Simulation summary

Calculations on KTiS2 (potassium titanium sulfide) in R3m with PBEsol yield an electronic density of states near the Fermi level (within about 0.4 eV) of 0.589 states/eV per atom.